Task: estimate the PBE result for monoclinic WTi [P21/m].
Answer: density of states within about 0.2 eV of the Fermi level 1.220 states/eV per atom and mean Fermi velocity 3.229 10⁵ m/s

Task: estimate the PBE result for monoclinic TiZrGeSi3 [C2].
Answer: density of states within about 0.2 eV of the Fermi level 0.348 states/eV per atom